Task: estimate the HSE result for Ca on Ga's site in luzonite Ga3AlAs4 in P-43m (an ordered alloy) (remark: not checked against measurements).
Answer: transition level ε(0/−) measured from the VBM 0.18 eV and transition level ε(0/−) measured down from the CBM 1.50 eV

Task: estimate the HSE result for a Sn dopant on an In site neighboring the In vacancy in c-In2O3 (In sites with 6 O ligands, mean bond length 2.18 Å, and 6 O ligands, mean bond length 2.19 Å, net spin moment 2 μB when the charge is +2 and 1 μB when it is +1).
Answer: transition level ε(2+/+) measured from the VBM 0.59 eV and transition level ε(2+/+) measured down from the CBM 2.02 eV

Task: estimate the HSE result for a Si dopant on an O site in ZnO (remark: an unsure finite-size correction; the host's gap may be too narrow).
Answer: transition level ε(6+/4+) measured from the VBM 0.50 eV and transition level ε(6+/4+) measured down from the CBM 2.04 eV

Task: estimate the G₀W₀@r²SCAN + r²SCAN relaxation energies result for interstitial N in ZrSiO4 in I41/amd (remark: a lower state may be missing; a charge may not be stable; an unsure finite-size correction; the carriers may be the host's own; the host's gap may be too narrow; not converged with the cell's size; not checked against measurements).
Answer: transition level ε(5+/4+) measured from the VBM 0.45 eV

Q: What does HISS give for a C dopant on an O site neighboring a Cu interstitial in quartz (SiO2) in #154 (spin magnetic moments of 1 and 0 μB in charge states -2 and -3, respectively, metastable in charge state -2) (remark: one charge is never the lowest (negative U); an unsure charge correction; this method missed its lab check)?
A: The transition level ε(2−/3−) measured from the VBM is 6.59 eV and the transition level ε(2−/3−) measured down from the CBM is 2.38 eV.

Q: What does HSE give for a Zn dopant on a Hf site in ordered Hf0.5Zr0.5O2 in #2 (chemically ordered alloy) (remark: the host's gap may be too narrow)?
A: The transition level ε(0/2−) measured from the VBM is 1.37 eV and the transition level ε(0/2−) measured down from the CBM is 4.08 eV.

Q: What does rev-vdW-DF2 give for Ni_ad on free-standing monolayer PdS2 (pentagonal) (remark: such values missed their lab check)?
A: The transition level ε(0/−) measured from the VBM is 1.09 eV, the transition level ε(0/−) measured down from the CBM is 0.21 eV and the vacuum-referenced (0/-1) charge transition level is -4.69 eV.

Task: estimate the HSE result for an Ag dopant on a Si site in 3C-SiC (minimum-energy configuration at every charge state) (remark: not checked against measurements).
Answer: transition level ε(+/0) measured from the VBM 0.40 eV, ∂(ε(+1/0) − E_VBM)/∂P 4 meV/GPa and pressure coefficient of the depth of the (+1/0) charge transition level below the conduction band edge -6 meV/GPa